Calculated properties

Formula, Symmetry, Functional, Result
W2In2PGe, Amm2, PBE+D3(BJ), "ρ_calc 10.22 g/cc; average nearest-neighbor distance 2.594 Å; unit-cell edge length a 3.076 Å; lattice constant b 3.298 Å; lattice constant c 22.45 Å; ⟨d_NN⟩ (Ge site, 5-fold coordination) 2.655 Å"
RuRhAl2, Fm-3m, DFT (PBE), "ρ_calc 7.950 g/cc; average nearest-neighbor distance 2.596 Å; unit-cell edge length a 5.995 Å; ⟨d_NN⟩ (Rh site, 8-fold coordination) 2.596 Å"